First-principles data

Within ωB97M-V/SMD//B3LYP-D4 with no outer waters, the aqueous conversion of [MoCl(OH)4(H2O)]⁻ (distorted octahedral, triplet) to [MoCl(OH)4]⁻ (trigonal bipyramidal, triplet) (liquid water as the balancing species) (remark: not checked against measurements) is found to have a standard free energy change ΔG° at 25 °C of -10.3 kJ/mol.